Computed values

r2SCAN+rVV10 run on Fm-3m KF (100)/Fm-3m CaF2 (110) interface finished: work of separation W_sep = 0.819 J/m², shortest distance across the interface = 2.35 angstrom, interfacial dipole energy = -1.25 eV